DFT results

[RPBE-D3//r2SCAN+rVV10] SiPh(OMe)3 adsorbed on α-cristobalite SiO2(101) with 2.4 OSiMe3 and 2.4 OH per nm², not dissociated, surface concentration 0.61E14 cm-2 (remark: not checked against measurements; one of several forms of this termination): E_slab+ads − E_slab − E_ads,free = -0.74 eV
[vdW-DF2] atomic hydrogen adsorbed on the clean (111) facet of Pd, at an adsorbate coverage of 0.95 per square nanometre (remark: the same calculation in r2SCAN+rVV10 missed its lab check): E_slab+ads − E_slab − E_ads,free = -2.72 eV, E_ad referenced to 0.5 H2 = -0.28 eV